First-principles data

Q: What does DFT (LDA) give for antipolar orthorhombic (Pbca) ZrO2 with Si on 6.25% of the cation sites, with the dopants filling adjacent cation planes in turn, normal to the polar phase's b axis (stress-free, Zr30Si2O64 cell) (remark: not checked against measurements)?
A: The energy relative to the polar o-phase (Pca2_1) is 3.3 meV per formula unit.

Task: estimate the PBEsol on HSE06 geometries result for a Cu atom occupying an In lattice site (Cu_In) in bixbyite In2O3 (charge 0, spin 1, on the In site with 6 O at a mean 2.18 Å, about S6 symmetry, nucleus: In with 6 O at 2.13 to 2.24 Å, 3.81 Å from the atom with the most spin, mean of 6 alike) (remark: the sign means little, as η is near 1).
Answer: quadrupolar coupling constant C_Q of ¹¹⁵In 111 MHz

Task: estimate the DFT (LDA) result for a (111)-oriented SrTiO3/CaZrO3 perovskite superlattice (2 and 2 cation planes in turn, stress-free, space group R3, pseudocubic axes a ≤ b ≤ c, single domain at 0 K and fixed strain) (remark: the same calculation in r2SCAN+rVV10 missed its lab check; the cell is polar, so this may be a frozen ferroelectric's response; omits the quantum motion that keeps real SrTiO3 non-polar).
Answer: ⟨ε_s⟩ 35.0, zero-frequency relative permittivity along the layer normal 34.3, total (electronic + ionic) dielectric constant along a 34.8, static dielectric constant along b 35.0 and static relative permittivity along the c axis 35.1

Q: What does ωB97M-V//ωB97X-D3(BJ) give for gaseous ZrCp2Cl2 (name: dichlorobis(cyclopentadienyl)zirconium)?
A: The Zr 4d component of the MO hosting the attached electron after geometry relaxation of the anion is 64 %, the C 2p component of the MO hosting the attached electron after geometry relaxation of the anion is 17 %, the Cl 3p component of the MO hosting the attached electron after geometry relaxation of the anion is 11 %, the proportion of the added electron's orbital lying outside the occupied shells of the free atoms at the optimized anion geometry is 6 % and the √⟨r²⟩ of the excess-electron orbital at the anion's equilibrium structure is 1.9 Å.

Task: estimate the DFT (r2SCAN) result for an O atom (bonded to 1 In, 1 Ga and 1 Zn at 1.95 to 2.03 Å) in amorphous InGaZnO4 (defect-free, quenched sample 2) (remark: such values missed their lab check; a learned potential made the glass; the sign means little, as η is near 1).
Answer: ¹⁷O quadrupolar coupling constant C_Q -4.81 MHz and electric field gradient asymmetry parameter 0.95

Task: estimate the r2SCAN+rVV10 result for the reaction O-H* + HfCp2Cl2 → O-Hf(C5H5)Cl2* + CpH (HfCp2Cl2 = dichlorobis(cyclopentadienyl)hafnium) at a full inhibitor layer of acetic acid (bound by AcOH + OH* → C2H3O2* + H2O; 6.7 per nm²), less one molecule per cell, on amorphous HfO2 surface bearing 6.7 OH groups per nm² (1.19 nm² cell) (remark: not checked against measurements; a surface atom is drawn up, over an unknown barrier; one patch of a glass that a learned potential made).
Answer: ΔE_r for forming the adsorbed products from the non-interacting reactants -0.88 eV and reaction energy to the fully separated products, referenced to the separated reactants -0.46 eV

Task: estimate the PBE0-D3(BJ)//ωB97X-D3(BJ) result for the gas-phase dissociative ionization e⁻ + HfCp(OH)2 → HfCp(OH) + OH⁺ + 2 e⁻ (remark: not checked against measurements).
Answer: thermochemical threshold E_th(0 K) 18.40 eV

Q: What does r2SCAN + SOC give for LuMo6Se8 (R-3) (r2SCAN structure)?
A: The resistivity–mean free path product for transport along a, constant-λ approximation is 120 ×10⁻¹⁶ Ω m², the ρ₀λ product along c (constant mean free path approximation) is 25.0 ×10⁻¹⁶ Ω m² and the ρλ (constant λ, from direction-averaged σ) is 53.0 ×10⁻¹⁶ Ω m².

Task: estimate the ωB97M-V//ωB97X-D3(BJ) result for the gas-phase ion-pair formation e⁻ + GeH2Et2 → GeH2Et⁻ + C2H5⁺ + e⁻ (remark: not checked against measurements).
Answer: thermochemical threshold E_th(0 K) 9.69 eV

Q: What does RPBE give for a single Mo adatom on the Co(0001) surface whose outermost layer is one-quarter Ge (remark: functionals disagree on its spin; the added element's arrangement is assumed)?
A: The shortest distance to an Co atom at the transition state of the lowest-barrier hop is 2.11 Å, the adatom height at the transition state of the easiest hop, relative to the clean surface's outermost atom is 1.38 Å, the Bader charge at the transition state for the most favourable hop is 0.33 e and the magnitude of the adatom's Hirshfeld magnetic moment (spin only) at the easiest hop's transition state is 0.43 μB.

Q: What does RPBE give for the Al vacancy on Al/Lu-terminated C15 Al2Lu(110) (ideal cut, lowest-energy termination) (remark: the same calculation in r2SCAN missed its lab check on pure metals' adatoms; its lowest form is Al vacancy plus Al on Lu's site plus Lu on Al's site; this ideal face wouldn't be stable in equilibrium)?
A: The E_m∥, migration barrier in the [-110] direction is 0.84 eV, the Arrhenius activation energy for diffusion (formation + migration) in direction [-110], stoichiometric material at 300 °C is 1.53 eV and the E_TS − E(lowest metastable state) on the migration path along [-110] is 0.77 eV.

Q: What does RPBE//rev-vdW-DF2 give for the elementary step *IrCl(CO)3 + *AlH3 → *Ir(CO)3 + *AlH3Cl on the Ir(111) surface (remark: a bond is so stretched that an adsorbate may be little more than its pieces; the barrier may be far too high, as the path may not begin at the reactant's lowest pose; no saddle, as the path falls straight to the products)?
A: The ΔE_max of the proposed path vs. separately adsorbed reactants is 0.70 eV.

Task: estimate the a mean-field microkinetic model on optB88-vdW//rev-vdW-DF2 (worse than guessing on published processes) result for thermal ALD of Rh on Rh(111) using Rh(CH2CHCH2)3 and H2O2 (doses: 10 Pa for 2 s then 100 Pa for 10 s, with 5 s purges) (remark: this model missed its lab check; depends on steps whose barriers are unknown; the model has no sink for the precursor's carbon, so any that stays limits growth).
Answer: onset temperature of the ALD window in a scan from 50 to 400 °C 200 °C

Task: estimate the RPBE result for Si dangling bond with two N and one O back bonds near the Si(001)/Si4O5N2 interface (4.1 Å into the amorphous Si4O5N2 from interface 1, total charge 0, reaction: Si-Cl + H2O → Si-OH + HCl) (remark: one path at one site in one model; an end point may not be fully relaxed; the path dips below its start; not checked against measurements).
Answer: barrier for the forward reaction 0.83 eV and energy change of the reaction (products minus reactants) -0.01 eV

Q: What does HSE06 on r2SCAN+rVV10 geometries give for polar orthorhombic (Pca21) ZrO2 ((001) film at -3% biaxial strain, lowest unconstrained path found for polarization reversal in 32 formula units) (remark: not checked against measurements; the path passes a structure below both polar states)?
A: The energy barrier for polarization reversal is 35.0 meV per formula unit.

Task: estimate the PW6B95-D3(BJ)//ωB97X-D3(BJ) result for the formation of MoH(OH)F4 from MoOF4 and H2 via gas-phase addition (remark: not checked against measurements).
Answer: activation enthalpy at 298 K relative to the separated reactants on the singlet surface 226.0 kJ/mol